Crystal  Symmetry  Case  measured  Functional  Remark  Electron effective mass m* [m0]
β-cristobalite SiO2  I-42d, tetragonal  -  SiO2 (amorphous): electron mass = 0.5 m_e (film, tunnelling effective mass, thermally grown thin oxide, Fowler-Nordheim tunnelling)  GLLB-SC  -  0.60
triclinic CdAuF5  P-1, triclinic  -  -  DFT (PBEsol)  doubtful  3.00
MgHg2S3  Cm  -  -  GLLB-SC  -  0.13
Li2Ta2SeS3  P3m1  -  -  HSE06 hybrid DFT  -  0.44
rhombohedral PbReF6  R-3, rhombohedral  -  -  HLE17  doubtful  3.82
rhombohedral CsHgN3O6  R3, rhombohedral  -1.5% (0001) biaxial strain  -  DFT (PBEsol)  doubtful: two programs disagree under PBEsol  0.38
tetragonal CsCuBr2  P4/nmm, tetragonal  -  -  PBEsol+D3(BJ)  -  0.46
orthorhombic RbHg2ScTe4  I222, orthorhombic  shear strain of +1.5% between the [010] and [100] directions  -  HLE16  -  1.17
rhombohedral KNaBeGeI6  R3, rhombohedral  -  -  r2SCAN meta-GGA  -  1.27
Cu4Sc4Se7S  Imm2  -  -  r2SCAN meta-GGA  doubtful  1.19
monoclinic GeO2  P21/c, monoclinic  -  -  DFT-LDA  -  0.79
monoclinic Cl  C2/m, monoclinic  -  -  rVV10  doubtful  0.67
tetragonal ordered Cd0.8Zn0.2Se  I-4, tetragonal  -  -  r2SCAN meta-GGA  -  0.10
SrAsH  R3m  -0.75% biaxial strain in the (0001) plane  -  PBEsol+D3  -  0.34
monoclinic Cu2SiS3  Cc  +1.8% shear strain between [100] and [010]  -  HSE06 hybrid DFT  -  0.28
monoclinic Pb2SnZnSe4  Pm, monoclinic  -  -  r2SCAN meta-GGA  doubtful  0.52
orthorhombic AlAsO4  C2221, orthorhombic  -1% (001) biaxial strain  -  DFT-LDA  -  0.61
triclinic C4H6N4O3S2  P-1, triclinic  under an applied pressure of 2 GPa  -  r2SCAN+D3(BJ)  -  2.63
rhombohedral Y3ScO6  R3, rhombohedral  -  -  r2SCAN meta-GGA  -  0.75
tetragonal ordered NbCoSi0.5Ge0.5  P-4m2, tetragonal  -  -  r2SCAN meta-GGA  -  0.25
P3Cl14Br  I4/m  -2% uniaxial strain along [110]  -  r2SCAN meta-GGA  -  0.86
C2N2Se  Cmce  -  -  rVV10  -  1.26
monoclinic GaAlO3  P2/m, monoclinic  -  -  GAM  -  0.40
orthorhombic ordered Sn0.25Ge0.5Si0.25O2  Cmmm, orthorhombic  under uniaxial strain of -0.8% in the [010] direction  -  r2SCAN meta-GGA  -  0.28
tetragonal Sc2MoO6  I-42m, tetragonal  -  -  DFT (PBEsol)  -  2.45
tetragonal C2HgN2  I-42d, tetragonal  under an applied pressure of 6 GPa  -  HSE06+D3  -  1.06
orthorhombic PbZrO3  Amm2, orthorhombic  -  -  r2SCAN meta-GGA  -  0.36
rhombohedral LaCdPS  R-3m, rhombohedral  shear strain of +1.8% between the [0001] and [1-100] directions  -  SOGGA  -  0.19
trigonal ZnGa2S4  P-3m1, trigonal  under an applied pressure of 2 GPa  -  rev-vdW-DF2  -  0.20
rhombohedral Bi2SbGaS6  R3m, rhombohedral  -  -  r2SCAN+D3(BJ)-ATM  doubtful  0.35
rhombohedral ordered AlAs0.375Sb0.625  R3m, rhombohedral  under an applied pressure of 2 GPa  -  DFT (PBEsol)  -  0.18
rhombohedral Mg2GaVO6  R3, rhombohedral  -  -  WC  -  1.16